{"compound": "ErNi2P2", "space_group": "I4/mmm, #139", "system": "(1 1 6) surface, no spin", "method": "DFT (r2SCAN)", "vacuum work function [eV]": 3.9}
{"compound": "TiVTc4", "space_group": "P4/mmm, #123", "system": "(2 0 3) surface", "method": "DFT (PBEsol)", "vacuum work function [eV]": 4.2}
{"compound": "Y3NiRh2", "space_group": "P-3m1, #164", "system": "(0001) surface, no spin", "method": "DFT (r2SCAN)", "vacuum work function [eV]": 3.0}
{"compound": "ErZr2TaRu4", "space_group": "P4/mmm", "system": "(110) surface", "method": "DFT (r2SCAN)", "vacuum work function [eV]": 3.3}
{"compound": "Bi3Ti3O11", "space_group": "Pn-3", "system": "(111) surface", "method": "DFT (PBEsol)", "vacuum work function [eV]": 5.8}
{"compound": "TiPdPb", "space_group": "I-4c2, #120", "system": "(1 1 0) surface", "method": "DFT (r2SCAN)", "vacuum work function [eV]": 4.1}
{"compound": "W3Al", "space_group": "Fm-3m", "system": "(211) surface", "method": "DFT (r2SCAN)", "vacuum work function [eV]": 4.5}
{"compound": "hexagonal close-packed Zr", "system": "(11-23) surface", "method": "r2SCAN+D4", "vacuum work function [eV]": 3.3, "expt.": "Zr (P63/mmc): work function 4.21 eV (polycrystal, thermionic)"}
{"compound": "YPd2B2C", "space_group": "I4/mmm, #139", "system": "(2 1 3) surface", "method": "DFT (r2SCAN)", "vacuum work function [eV]": 3.8}
{"compound": "PtAuTe4", "space_group": "P-3m1, #164", "system": "(0001) surface", "method": "r2SCAN+rVV10", "vacuum work function [eV]": 4.7}
{"compound": "ZrNb6", "space_group": "R-3, #148", "system": "(40-41) surface", "method": "DFT (r2SCAN)", "vacuum work function [eV]": 3.9}
{"compound": "ScAu2Sn", "space_group": "Fm-3m", "system": "(211) surface", "method": "DFT (r2SCAN)", "vacuum work function [eV]": 4.1}
{"compound": "VPt3", "space_group": "P6_3/mmc, #194", "system": "(0001) surface", "method": "DFT (r2SCAN)", "vacuum work function [eV]": 5.3}
{"compound": "LiMn3Ge2Te6", "space_group": "C2/m, #12", "system": "(1 3 1) surface", "method": "DFT (r2SCAN)", "vacuum work function [eV]": 4.7}
{"compound": "Hf2CN", "space_group": "P63/mmc", "system": "(10-10) surface", "method": "DFT (r2SCAN)", "vacuum work function [eV]": 3.3}
{"compound": "KGaAl2SnP4", "space_group": "R3m, #160", "system": "(11-20) surface", "method": "r2SCAN+rVV10", "vacuum work function [eV]": 4.4}